| Crystal | Symmetry | Case | Theory | Remark | Electron band mass [m0] |
|---|---|---|---|---|---|
| ordered MgS0.4Se0.2Te0.4 | Cm, monoclinic | - | LDA+U | - | 0.19 |
| ordered Mg0.5Hg0.5Te0.25Se0.75 | Fmm2, orthorhombic | - | mBJ | - | 0.17 |
| PS2Se2Tl | P1, triclinic | - | N12 | doubtful | 0.30 |
| O4TeZn | P2/c, monoclinic | - | HISS | - | 0.32 |
| AgSeTeY | R-3m, rhombohedral | - | HSE | - | 0.54 |
| CuInO4Si | Imma, orthorhombic | - | GGA-PBEsol | doubtful: the gap is so narrow that the bands may be inverted | 0.73 |
| AlMgS4Sc | Imma, orthorhombic | - | DFT-LDA | - | 0.38 |
| ordered Cd0.25Zn0.75S0.5Se0.5 | P3m1, trigonal | - | AM05+U | - | 0.14 |
| CsMg4Sb3 | P4/mmm, tetragonal | - | vdW-DF3-opt1 | - | 0.34 |
| Ba2CaPbSe4 | P2/m, monoclinic | - | LDA (VWN) | doubtful | 0.45 |
| Ba2CaMgSe6Zn2 | C2/m, monoclinic | - | MVS | - | 0.43 |
| In5P4Sb | I-4 | - | GGA-PBEsol | - | 0.03 |
| ordered Mg0.25Zn0.75S0.5Te0.5 | R3m, rhombohedral | - | DFT-LDA | - | 0.13 |
| CdHgSe3Zn | P3m1, trigonal | - | mBJ | - | 0.13 |
| ordered In0.2Al0.8Sb | Imm2, orthorhombic | - | r²SCAN | doubtful | 0.30 |
| As2BaBe2 | I4/mmm, tetragonal | - | EV93 | - | 0.50 |
| CoIrSb2Te2 | P21, monoclinic | - | GGA-PBEsol | - | 0.87 |
| ordered Ga0.5Al0.5As0.5Sb0.5 | Pmc21, orthorhombic | - | r²SCAN | - | 0.09 |
| CsRbTe | F-43m, cubic | - | r²SCAN | - | 0.33 |
| AlSSbSi | P3m1, trigonal | - | rev-vdW-DF2 | - | 0.23 |
| BMg3N3 | P4/mmm, tetragonal | started as P4/mmm | rSCAN | - | 0.30 |
| F6GeMg | Fm-3m, cubic | - | DFT-LDA | - | 0.58 |
| AsIn3O4 | P63, hexagonal | - | HSE | - | 0.53 |
| HfAuGa | F-43m | - | DFT-LDA | - | 0.37 |